* orthorhombic Mn2FeCo in Pmm2, uniaxially strained by -2% along [001]: DFT (PBE) (remark: doubtful) lattice constant a 2.486 Å, lattice constant b 3.936 Å, lattice constant c 4.217 Å, density 9.042 g/cm³, mean distance to the nearest neighbour 2.418 Å, shortest distance from Mn to its first shell of neighbours 2.415 Å
* Rb4GaVF12 in P-3m1: DFT (PBEsol) elastic constant C44 1.80 GPa
* orthorhombic sodium disilicate in Ccc2, (001) plane strained biaxially by +1%: DFT (PBE) (remark: doubtful) hole mass (harmonic mean over directions) 3.906 m_e
* double perovskite MgPb2TeO6 in Fm-3m: r2SCAN meta-GGA hole mass (harmonic mean over directions) 0.966 m_e
* Na6SnWO8 in P2: PET-MAD-S 1.6 (machine-learned potential) lowest optical phonon at the zone centre (negative if imaginary) 75.17 cm⁻¹
* cubic Ca2HfZrO6 in Fm-3m: MACE-MPA-0 (machine-learned potential) energy of formation -3.32 eV per atom
* rock-salt scandium arsenide in Fm-3m: DFT (PBE) density of states within about 0.2 eV of the Fermi level 0.135 states/eV per atom
* orthorhombic Ta2ReMoP4 in Pmm2: DFT-LDA (remark: doubtful: it includes the strain energy of another functional's geometry) energy of formation -0.73 eV per atom
* rhombohedral Fe3AlO6 in R3, uniaxially strained by -0.8% along [0001]: rigid-ion Morse (force field) energy relative to the unstrained cell 0.524 meV/atom, uniaxial stress, positive in tension -2.295 GPa
* monoclinic GeSi5N8 in Pm, (001) plane strained biaxially by +0.75%: DFT (PBE) longest distance from N to its first shell of neighbours 1.853 Å, strain normal to the (001) plane -0.540 %
* tetragonal Ba2ZrTiO6 in P4/mmm, applied [001]–[110] shear of +4.5%: MACE-MPA-0 (machine-learned potential) energy relative to the unstrained cell 8.239 meV/atom, shear stress 4.158 GPa
* rhombohedral RuCo in R-3m, applied [11-20]–[1-100] shear of +5.4%: SevenNet-l3i5 (machine-learned potential) (remark: not the ground state) energy relative to the unstrained cell 10.93 meV/atom, shear stress 5.153 GPa